Calculated properties

Crystal & Space group & Functional & Volume [Å³/atom] \\
\hline
Ba2MgCdAs4 & I-4m2 & PET-MAD-S 1.6 (machine-learned potential) & 27.0 \\
ZrVCu$_{2}$Sn$_{4}$ & P4mm & PBEsol & 18.5 \\
Ta$_{2}$Ni$_{3}$ & P4/nmm & r2SCAN & 13.5 \\
HfZrCuAuSn$_{4}$ & Pmm2 & MACE-MPA-0 (machine-learned potential) & 20.9 \\